HSE06 run on Ti2ZnGa in I4/mmm finished: formation energy per atom = -0.4 eV/atom
PBEsol run on Ti3W2Si2C7 in R3m finished: formation energy per atom = 0.1 eV/atom
PET-OMAD-S+D3(BJ) (machine-learned potential) run on RbNaTeBr4Cl2 in C2 (remark: doubtful: it relaxed to a cell whose proportions differ from the given one's by over 8%) finished: formation energy per atom = -1.2 eV/atom
r²SCAN+D3(BJ) run on Rb2ZnO2 in Ibam finished: formation energy per atom = -1.5 eV/atom
HSE06 run on Cs2NaAlBrF5 in I4mm (remark: doubtful: it includes the strain energy of another functional's geometry) finished: formation energy per atom = -2.9 eV/atom
WC run on W2GeSi3 in P4/nmm (remark: doubtful: it includes the strain energy of another functional's geometry) finished: formation energy per atom = -0.3 eV/atom
PBEsol run on MgHg4O5 in I-4 finished: formation energy per atom = -0.7 eV/atom
PET-OMAD-S (machine-learned potential) run on MgHg2ZnTe4 in R3m finished: formation energy per atom = -0.4 eV/atom
r²SCAN run on TiIrRhAl in I-4m2 finished: formation energy per atom = -1.1 eV/atom
r²SCAN run on Cd2Hg3Zn3Te8 in P3m1 finished: formation energy per atom = -0.4 eV/atom
PBEsol run on TaNb2VN4 in P3m1 finished: formation energy per atom = -1.3 eV/atom
TM run on Pb4S2SeTe in C2/m (remark: doubtful: it includes the strain energy of another functional's geometry) finished: formation energy per atom = -0.5 eV/atom